HSE06 gives RbSrCl3 [No. 62] a formation energy of -2.45 eV/atom.
HSE06 predicts that Sr4Cu2Al3 [No. 12] (remark: doubtful: it includes the strain energy of another functional's geometry) has a formation energy of -0.14 eV/atom.